DFT results

r²SCAN+rVV10 predicts that C$_{4}$H$_{6}$N$_{6}$O$_{3}$ (space group C2/c, monoclinic) has a nearest-neighbour H–O distance of 1.00 Å, a nearest-neighbour H–N distance of 1.01 Å, a nearest-neighbour C–N distance of 1.30 Å and a nearest-neighbour O–N distance of 1.37 Å.
r²SCAN+U predicts that FLi$_{5}$O$_{4}$V (space group Cc, monoclinic) has a nearest-neighbour V–O distance of 1.77 Å, a nearest-neighbour Li–O distance of 1.90 Å and a nearest-neighbour Li–F distance of 1.93 Å.
r2SCAN predicts that BaLiNpO$_{5}$ (space group C2/c, monoclinic) has a nearest-neighbour Np–O distance of 1.94 Å, a nearest-neighbour Li–O distance of 2.01 Å and a nearest-neighbour Ba–O distance of 2.58 Å.
r²SCAN+U predicts that Br$_{6}$Cs$_{2}$LiNp (space group Fm-3m, cubic) has a nearest-neighbour Li–Br distance of 2.75 Å, a nearest-neighbour Np–Br distance of 2.88 Å and a nearest-neighbour Cs–Br distance of 3.98 Å.
r²SCAN+rVV10 gives C$_{16}$H$_{8}$Cl$_{3}$Cu$_{2}$N$_{4}$S$_{4}$Se$_{4}$ (space group P-1, triclinic) a nearest-neighbour C–H distance of 1.08 Å, a nearest-neighbour C–N distance of 1.32 Å, a first-neighbor distance r(C–C) of 1.34 Å, a nearest-neighbour C–S distance of 1.72 Å, a nearest-neighbour C–Se distance of 1.88 Å and a nearest-neighbour Cu–N distance of 1.95 Å.
r2SCAN predicts that CoPtScSn (space group F-43m, cubic) has a nearest-neighbour Co–Sn distance of 2.79 Å, a nearest-neighbour Pt–Sn distance of 2.79 Å and a nearest-neighbour Sc–Co distance of 2.79 Å.
r2SCAN predicts that BaSc2F8 (space group C2) has a nearest-neighbour Sc–F distance of 1.95 Å and a nearest-neighbour Ba–F distance of 2.66 Å.
r2SCAN gives Fe$_{2}$Pt$_{3}$Zn (space group P4/mmm, tetragonal) a nearest-neighbour Fe–Pt distance of 2.67 Å and a nearest-neighbour Pt–Zn distance of 2.67 Å.
r²SCAN+rVV10 predicts that Br$_{12}$IrY$_{7}$ (space group R-3, rhombohedral) has a nearest-neighbour Y–Ir distance of 2.66 Å and a nearest-neighbour Y–Br distance of 2.81 Å.
r2SCAN gives Co$_{2}$Ga$_{2}$IrMn$_{2}$Ni (space group P-4m2, tetragonal) a nearest-neighbour Co–Ga distance of 2.49 Å, a nearest-neighbour Ni–Ga distance of 2.49 Å, a nearest-neighbour Mn–Co distance of 2.50 Å and a nearest-neighbour Mn–Ir distance of 2.55 Å.
r2SCAN predicts that Al$_{2}$AuZr$_{2}$ (space group C2/m, monoclinic) has a nearest-neighbour Au–Al distance of 2.50 Å and a nearest-neighbour Zr–Al distance of 2.85 Å.
r2SCAN predicts that Au$_{2}$Ba$_{8}$In$_{3}$ (space group Cmmm, orthorhombic) has a first-neighbor distance r(In–In) of 3.06 Å, a nearest-neighbour Ba–Au distance of 3.35 Å and a nearest-neighbour Ba–In distance of 3.49 Å.